Relaxed structures from a DFT study of the aqueous cleavage of the Ge-H bond of Ge(SiH3)3-H (a cluster model of SiGe) by OH⁻ with N(CH3)4⁺; 3 further explicit waters, its parts already together

They can include metastable forms and fragments. Learned potentials proposed many of the starting structures.

The reactants' complex (4 C, 1 Ge, 29 H, 1 N, 4 O and 3 Si atoms, singlet), relaxed in B3LYP-D4 in a continuum of water:
42
pbc="F F F"
Si -1.684 1.375 -3.145
Ge 0.13 1.452 -1.592
Si 0.494 3.68 -0.806
Si 2.124 0.632 -2.63
H -0.2 0.547 -0.393
O -2.808 -0.928 -0.328
C 1.842 -3.493 1.743
N 1.212 -2.282 1.125
C -0.026 -1.915 1.887
C 0.85 -2.58 -0.299
C 2.181 -1.138 1.168
O -3.654 3.143 0.319
O -2.72 0.986 1.449
O -0.375 1.733 2.338
H -1.904 -0.016 -3.622
H -1.366 2.225 -4.323
H -2.94 1.875 -2.531
H 0.878 4.554 -1.946
H -0.735 4.239 -0.185
H 1.59 3.712 0.197
H 2.476 1.487 -3.794
H 3.262 0.648 -1.675
H 1.935 -0.761 -3.112
H -1.887 -1.062 -0.591
H 1.122 -4.318 1.703
H 2.099 -3.258 2.783
H 2.745 -3.745 1.174
H -0.722 -2.761 1.847
H 0.257 -1.699 2.924
H -0.471 -1.031 1.421
H 0.147 -3.421 -0.31
H 0.385 -1.688 -0.733
H 1.766 -2.836 -0.845
H 3.074 -1.416 0.596
H 1.701 -0.26 0.723
H 2.44 -0.943 2.215
H -2.873 3.687 0.142
H -3.29 2.306 0.771
H -3.27 0.744 2.208
H -2.766 -0.19 0.372
H 0.263 1.287 1.762
H -1.281 1.427 1.994

The products' complex (4 C, 1 Ge, 29 H, 1 N, 4 O and 3 Si atoms, singlet), relaxed in B3LYP-D4 in a continuum of water:
42
pbc="F F F"
Si -2.055 -1.32 1.633
Ge -0.693 0.614 2.092
Si -1.559 2.602 1.044
Si -0.706 0.976 4.476
H -3.455 0.519 -0.939
O 2.788 0.556 3.418
C 0.089 -0.749 -4.189
N 0.456 -0.851 -2.741
C 0.097 -2.213 -2.228
C 1.93 -0.63 -2.58
C -0.289 0.188 -1.959
O 1.616 -2.16 1.061
O 0.983 0.324 1.539
O 1.993 2.141 -0.037
H -3.475 -1.045 1.983
H -1.996 -1.722 0.205
H -1.599 -2.474 2.456
H -0.771 3.789 1.474
H -2.975 2.824 1.448
H -1.507 2.53 -0.439
H -2.095 1.221 4.955
H 0.12 2.156 4.85
H -0.176 -0.208 5.207
H 2.079 0.49 2.698
H 0.64 -1.517 -4.744
H 0.36 0.251 -4.548
H -0.992 -0.909 -4.286
H -0.983 -2.357 -2.352
H 0.37 -2.269 -1.169
H 0.652 -2.96 -2.808
H 2.18 -0.713 -1.516
H 2.462 -1.393 -3.16
H 2.174 0.373 -2.951
H -1.364 0.002 -2.064
H 0.012 0.11 -0.909
H -0.029 1.176 -2.355
H 1.813 -2.537 1.93
H 2.77 1.482 3.699
H -4.118 0.617 -0.579
H 1.357 -1.198 1.253
H 1.591 1.443 0.579
H 2.303 2.841 0.554

An intermediate (4 C, 1 Ge, 29 H, 1 N, 4 O and 3 Si atoms, singlet), relaxed in B3LYP-D4 in a continuum of water:
42
pbc="F F F"
Si -2.889 -1.066 0.541
Ge -1.382 -1.252 2.384
Si -0.599 0.781 3.36
Si -0.087 -3.235 2.642
H -0.045 -0.858 1.033
O -2.713 -1.769 3.811
C -0.073 2.099 -0.57
N 0.242 1.945 -2.028
C 0.275 3.294 -2.68
C -0.812 1.101 -2.678
C 1.577 1.281 -2.181
O 0.544 -2.101 -1.104
O 2.48 -0.165 1.225
O 3.26 -1.727 -1.019
H -2.767 0.271 -0.098
H -2.582 -2.09 -0.494
H -4.316 -1.244 0.933
H -1.375 1.185 4.567
H 0.826 0.648 3.773
H -0.68 1.902 2.384
H 1.317 -2.881 2.985
H -0.058 -3.986 1.356
H -0.587 -4.166 3.693
H -3.38 -1.073 3.909
H -0.091 1.105 -0.109
H 0.707 2.717 -0.109
H -1.052 2.583 -0.474
H 0.504 3.161 -3.744
H -0.708 3.764 -2.556
H 1.051 3.896 -2.194
H -0.566 0.996 -3.741
H -1.781 1.598 -2.555
H -0.823 0.121 -2.188
H 1.795 1.183 -3.252
H 1.531 0.296 -1.708
H 2.334 1.904 -1.692
H 0.252 -3.013 -0.948
H 0.281 -1.614 -0.275
H 2.864 -0.675 0.48
H 1.523 -0.403 1.192
H 3.699 -2.553 -0.765
H 2.303 -1.961 -1.106

An intermediate (4 C, 1 Ge, 29 H, 1 N, 4 O and 3 Si atoms, singlet), relaxed in B3LYP-D4 in a continuum of water:
42
pbc="F F F"
Si 1.898 -2.309 -0.883
Ge -0.306 -1.762 -1.671
Si -0.553 -2.351 -3.989
Si -2.029 -2.756 -0.325
H 1.507 1.072 -1.072
O -0.539 0.058 -1.558
C 0.254 1.202 4.228
N 0.51 1.077 2.757
C -0.199 -0.132 2.226
C 1.983 0.937 2.513
C 0.003 2.3 2.053
O 1.558 2.238 -3.358
O -2.7 1.012 -0.233
O -1.111 1.321 -3.872
H 1.999 -3.795 -0.853
H 2.947 -1.792 -1.798
H 2.139 -1.795 0.487
H -1.922 -2.036 -4.472
H -0.313 -3.809 -4.154
H 0.433 -1.607 -4.815
H -1.913 -2.333 1.093
H -1.899 -4.235 -0.397
H -3.37 -2.371 -0.835
H 0.382 0.53 -1.318
H 0.623 0.296 4.724
H -0.825 1.311 4.385
H 0.786 2.085 4.6
H -1.271 -0.024 2.43
H 0.199 -1.021 2.728
H -0.023 -0.189 1.147
H 2.337 0.037 3.03
H 2.487 1.828 2.906
H 2.147 0.85 1.432
H 0.217 2.195 0.982
H 0.519 3.176 2.463
H -1.077 2.376 2.223
H 1.591 1.805 -2.459
H 0.651 2.025 -3.664
H -2.455 1.092 0.7
H -1.883 0.668 -0.678
H -0.979 0.85 -3.005
H -1.802 1.977 -3.698
